According to r²SCAN, rhombohedral NaTaMoO6 in R3, no. 146 has a crystal density of 5.74 g/cm3 and a cohesive energy of 6.02 eV atom⁻¹.